Calculated properties

Task: estimate the PBEsol result for TiCu<sub>3</sub> (P6<sub>3</sub>/mmc) (keeping the TiRh<sub>3</sub> lattice).
Answer: resistivity at 300 K 56.4 μΩ cm

Q: What does PBEsol give for V<sub>2</sub>Ta<sub>3</sub> (R-3m)?
A: The resistivity at 300 K is 28.3 μΩ cm.